DFT results

Mo bicrystal (bcc) with C interstitial at its asymmetric Σ27 (1 4̄ 1)/(1̄1 4̄ 5) boundary, 35.4°, site ranked 64 of 67 from the most stable by a learned potential, 0.79 solute atoms per nm² / LAK + Landauer transport (remark: the same calculation in r2SCAN missed its lab check on pure metals' clean boundaries) / specific resistance added to the clean boundary's 0.045 fΩ m² / specific resistance 1.04 fΩ m² / mean electron reflection probability (incident from the (1 -4 1) grain) 55.4 % / mean electron reflection probability (incident from the (-11 -4 5) grain) 54.6 % / Landauer conductance per area 0.5285 ×10¹⁵ S/m²
Ti at the Σ9 symmetric tilt GB in fcc Cu with boundary plane (114) and tilt axis [11̄0], substituting for Cu, 0.92 solute atoms per nm² / PBEsol + Landauer transport (remark: the same calculation in r2SCAN missed its lab check on pure metals' clean boundaries; a lower structure may exist; may not be converged) / specific resistance added to the clean boundary's 0.15 fΩ m² / specific resistance 0.268 fΩ m² / mean electron reflection probability 23.3 % / Landauer conductance per area 0.8701 ×10¹⁵ S/m²